Within HSE06, a (100)-oriented surface of Zr₂AuC (space group Cmcm) (6.5 Å slab) is found to have a calculated VBM–CBM gap of 0.0 eV.
Hf2TiN2O3 (space group Amm2) was studied in HSE06, where its calculated VBM–CBM gap equals 3.2 eV.